DFT results

- Ga7P4As2Sb (Cm), neutral vacancy on the gallium sublattice (site 2 of 7), 42-atom cell, from the pure elements: PET-OMat-S+D3(BJ) (machine-learned potential) defect formation energy 3.5 eV
- titanium manganese iridium germanide (TiMnIrGe) (F-43m), neutral vacancy on the iridium sublattice, 32-atom cell, from the pure elements: r²SCAN (remark: doubtful) defect formation energy 1.3 eV
- potassium silver cobalt hydride (K2AgCoH6) (P-3m1), neutral silver-on-potassium antisite defect, 30-atom cell, from the pure elements: r2SCAN+rVV10 (remark: doubtful: it includes the strain energy of another functional's geometry) defect formation energy 2.3 eV
- Ba2ZrS2Te2 (I4/mmm), neutral He interstitial, 35-atom cell, from the pure elements: PET-OMat-S (machine-learned potential) defect formation energy 0.3 eV
- NaGeBiTe3 (P3m1), neutral germanium interstitial, 24-atom cell, from the pure elements: HSE (remark: doubtful: it includes the strain energy of another functional's geometry) defect formation energy 2.8 eV
- Cs2IrClBr5 (I4mm), neutral Br vacancy (site 1 of 2), 36-atom cell, from the pure elements: r²SCAN defect formation energy 1.4 eV
- Mg-In compound Mg7In (C2/m), neutral indium-on-magnesium antisite defect (next to 2 In and 10 Mg), 32-atom cell, Mg-rich: DFT-LDA (remark: doubtful: it includes the strain energy of another functional's geometry) defect formation energy 0.1 eV
- CsClF6 (R-3), neutral fluorine interstitial, 24-atom cell, from the pure elements: PBEsol+D3 (remark: doubtful: it includes the strain energy of another functional's geometry) defect formation energy 0.9 eV
- TaNbRu4Rh2 (Pmm2), neutral Ru vacancy (site 1 of 4), 32-atom cell, from the pure elements: MS-B86bl (remark: doubtful: it includes the strain energy of another functional's geometry) defect formation energy 2.8 eV
- W7Mo (R-3m), neutral Mo-on-W antisite (site 1 of 3), 32-atom cell, W-rich: r²SCAN defect formation energy 0.0 eV
- potassium lanthanum indium chloride (KLaIn2Cl6) (R3), neutral hydrogen in an interstitial position, 30-atom cell, from the pure elements: DFT-LDA (remark: doubtful: it includes the strain energy of another functional's geometry) defect formation energy 1.5 eV
- ordered In2SSe1.5Te0.5, neutral vacancy on the selenium sublattice (site 2 of 3) in a sheet, 20-atom cell, from the pure elements: r²SCAN defect formation energy 1.6 eV
- HfTi2SiO8 (P2/m), neutral Si-on-Ti antisite, 48-atom cell, from the pure elements: r2SCAN+rVV10 defect formation energy 1.9 eV
- SrB2MnO6 (R-3), neutral manganese interstitial, 40-atom cell, from the pure elements: HSE (remark: doubtful: it includes the strain energy of another functional's geometry) defect formation energy 0.0 eV
- scandium gallium oxide (Sc6Ga2O) (Fm-3m), neutral scandium-on-gallium antisite defect, 36-atom cell, from the pure elements: DFT-LDA (remark: doubtful: it includes the strain energy of another functional's geometry) defect formation energy 1.9 eV
- lanthanum nickel phosphide (LaNi8P2) (C2/m), neutral vacancy on the nickel sublattice (next to 9 Ni and 2 P), 33-atom cell, from the pure elements: r²SCAN defect formation energy 1.2 eV
- InAl3As3Sb (Amm2), neutral In-on-Sb antisite, 32-atom cell, from the pure elements: GGA-PBEsol defect formation energy 2.2 eV
- Ti5NbCN5 (P3m1), neutral vacancy on the titanium sublattice (site 5 of 5), 48-atom cell, from the pure elements: PET-MAD-S 1.6 (machine-learned potential) defect formation energy 2.8 eV
- Ga3As2Sb (P-4m2), neutral Sb-on-As antisite (site 3 of 3), 24-atom cell, from the pure elements: HSE (remark: doubtful: it includes the strain energy of another functional's geometry) defect formation energy 0.6 eV
- In7N2PAs4 (Imm2), neutral phosphorus interstitial, 28-atom cell, from the pure elements: r²SCAN defect formation energy 0.5 eV
- Ti3AuH3 (Pm-3n), neutral C interstitial, 28-atom cell, from the pure elements: HSE (remark: doubtful: it includes the strain energy of another functional's geometry) defect formation energy 2.2 eV
- zirconium titanium vanadium nitride (ZrTi6VN4) (Amm2), neutral vacancy on the titanium sublattice (site 2 of 3), 24-atom cell, from the pure elements: r²SCAN defect formation energy 3.8 eV
- Pt5PbSi (P4/mmm), neutral Pb interstitial, 28-atom cell, from the pure elements: TM (remark: doubtful: it includes the strain energy of another functional's geometry) defect formation energy 3.5 eV
- vacancy-ordered double perovskite Rb2HfCl6 (Fm-3m), neutral H interstitial, 36-atom cell, from the pure elements: GGA-PBEsol defect formation energy 2.6 eV
- Cd6SSe2Te3 (C222), neutral Cd vacancy (next to 2 Se and 2 Te), 24-atom cell, from the pure elements: DFT-LDA (remark: doubtful: it includes the strain energy of another functional's geometry) defect formation energy 2.9 eV
- Zr6CoSn2 (P-62m), neutral Zr vacancy (13-fold site), 27-atom cell, from the pure elements: PET-OMat-S (machine-learned potential) defect formation energy 2.2 eV
- Ti2Ir2Co2ZnAl (P-4m2), neutral iridium-on-titanium antisite defect (site 2 of 2), 32-atom cell, from the pure elements: SevenNet-0 (machine-learned potential) defect formation energy 2.3 eV
- Sr-Y-Pb compound SrYPb6 (Fm-3m), neutral strontium-on-yttrium antisite defect, 32-atom cell, from the pure elements: LAK (remark: doubtful: it includes the strain energy of another functional's geometry) defect formation energy -0.4 eV
- NbMo3C2N2 (P-6m2), neutral vacancy on the carbon sublattice, 32-atom cell, from the pure elements: optPBE-vdW (remark: doubtful: it includes the strain energy of another functional's geometry) defect formation energy 1.8 eV
- Rh-Al compound RhAl5 (I4/mcm), neutral vacancy on the aluminum sublattice (2-fold site), 48-atom cell, Al-rich: r²SCAN defect formation energy 1.8 eV
- zirconium tungsten molybdenum sulfide (ZrWMo2S8) (P3m1), neutral vacancy on the molybdenum sublattice (site 1 of 2), 36-atom cell, from the pure elements: HSE (remark: doubtful: it includes the strain energy of another functional's geometry) defect formation energy 6.5 eV
- LaY3Te4 (Cmmm), neutral N interstitial, 48-atom cell, from the pure elements: HSE (remark: doubtful: it includes the strain energy of another functional's geometry) defect formation energy -2.4 eV